Simulation summary

When orthorhombic ordered Ga0.5Al0.5Sb in Pmn2_1 is calculated with DD-r²SCANH with spin-orbit coupling, the excess of the least direct gap over the band gap by DD-r2SCANH is 0.18 eV.